Simulation summary

When an O atom (bonded to 3 In and 1 Zn; 3.00 Å from the defect) at interstitial H (charge -1; as a hydroxyl; nearest metals Ga at 2.3 Å, In at 2.4 Å, In at 2.6 Å, Zn at 2.7 Å and In at 2.7 Å) in amorphous 4:1:1 indium-gallium-zinc oxide is calculated with HSE06 on r2SCAN geometries (remark: such values missed their lab check; a learned potential made the glass; metals trap two of the electrons, and in HSE06 such forms are almost never as stable as charge +1), the C_Q(¹⁷O) is 2.88 MHz.
When gaseous IrF2(NH2)⁺ (doublet, cation of: amidodifluoroiridium) is calculated with ωB97X-D3(BJ), the Ir(center)–F(ligand) distance is 1.786 Å, the d(Ir–N) is 1.776 Å, the θ_F-Ir-F is 142 deg and the bond angle ∠(F–Ir–N) is 109 deg.
We ran r²SCAN on an O atom (bonded to 2 In, 1 Ga and 1 Zn; 3.87 Å from the defect) at interstitial H (charge -1; as H on metal; nearest metals Ga at 1.6 Å, Ga at 2.1 Å, Zn at 2.9 Å, Ga at 3.2 Å and Ga at 3.2 Å) in amorphous 2:1:2 indium-gallium-zinc oxide (remark: such values missed their lab check; a learned potential made the glass; usually not the lowest form at this charge; the sign means little, as η is near 1) and found that its C_Q(¹⁷O) is 2.90 MHz and its quadrupole asymmetry parameter η is 0.90.
We ran r²SCAN on Mn at the Cu/β-Si3N4 coincidence phase boundary, (111) plane of Cu against (0001) plane of β-Si3N4 (minimum-energy site, areal solute density 1/0.50 nm⁻², commensurate 9:1 surface cells, θ = 0°, ε(Si3N4) = -0.3%, -0.3%) (remark: an idealized interface, with no sites tried inside the Si3N4) and found that its minimum Mn-N distance from the solute is 1.96 Å, its minimum Mn-Cu distance from the solute is 2.51 Å, its minimum Mn-Si distance from the solute is 2.55 Å, its Bader charge of the Mn solute is 0.81 e, its magnetic moment of the Mn solute (Hirshfeld) is 3.66 μ_B and its Voronoi cell volume of the Mn solute is 12.6 Å³.
When one Xe atom in amorphous BN with sp² bonding (deepest energy well in a single cell, centered 3.09 Å from the closest atom of the undisturbed matrix, with a closest contact of 3.20 Å between Xe and B) is calculated with r2SCAN+rVV10 (remark: not checked against measurements; the glass is a bond-switching model), the dissolution energy (referenced to the free gas, negative if favorable) is -0.16 eV and the solution-energy zero-point correction ΔE_ZPE is 0.01 eV.
When Al(CH3)I* → Al(CH3)* + I* on Mo(111) is calculated with harmonic transition-state theory on optB88-vdW//rev-vdW-DF2 (remark: the same calculation in rev-vdW-DF2 missed its lab check on barriers; no saddle, as the path falls straight to the products), the lg(k_fwd/s⁻¹) at 200 °C is 12.3, the lg(k_fwd/s⁻¹) at 300 °C is 12.3, the lg(k_fwd/s⁻¹) at 400 °C is 12.4 and the log10(k_rev/s⁻¹) at 300 °C, per site at unit coverages is 7.1.
We ran CCSD(T)//ωB97X-D3(BJ) on gas-phase TeO2Br fragmenting into TeOBr and atomic oxygen (remark: not checked against measurements) and found that its bond strength (BDE, 0 K) is 2.48 eV.
We ran harmonic transition-state theory on optB88-vdW//rev-vdW-DF2 on AlH3I* + Cu* → AlH2I* + CuH* on Al-terminated θ-CuAl2(001) (remark: the same calculation in rev-vdW-DF2 missed its lab check on barriers; the surface itself rearranges) and found that its lg(k_f/s⁻¹) at 200 °C, site-normalised, unit coverages is 10.2, its lg(k_f/s⁻¹) at 300 °C, site-normalised, unit coverages is 10.8 and its lg(k_f/s⁻¹) at 400 °C, site-normalised, unit coverages is 11.2.